First-principles data

crystal; space group; method; density of states within about 0.4 eV of the Fermi level [states/eV per atom]
MoTiZr2C4; C2/m; r2SCAN+SOC; 0.324